{"formula": "ordered Hf₀.₅Zr₀.₅O₂", "sg": "Pc, monoclinic", "case": "F-Ga pair (F(O)–Ga(Hf)), polar orthorhombic phase, Hf and Zr in alternate (001) planes, charge +1, spin 1/2, on the O site with 2 Hf and 1 Zr at a mean 2.11 Å, about C1 symmetry, nucleus: Zr with 7 O at 2.02 to 2.37 Å, 2.37 Å from the atom with the most spin", "xc": "PBEsol on HSE06 geometries", "remark": "a lower, rearranged state exists; the isotropic part is numerically unsure by about 3 MHz; the isotropic part lacks core polarization", "⁹¹Zr Fermi contact term A_iso [MHz]": 7.18}
{"formula": "monoclinic ZrO₂", "sg": "P2₁/c, monoclinic", "case": "N-Ti pair (N(O)–Ti(Zr)), charge +2, spin 1/2, on the O site with 3 Zr at a mean 2.09 Å, about C1 symmetry, nucleus: Zr with 6 O at 2.05 to 2.27 Å and 1 N at 2.37 Å, 2.37 Å from the atom with the most spin", "xc": "PBEsol on HSE06 geometries", "remark": "hardly checked against measurements for such a metal; the isotropic part is numerically unsure by about 3 MHz; the isotropic part lacks core polarization", "⁹¹Zr Fermi contact term A_iso [MHz]": 5.37}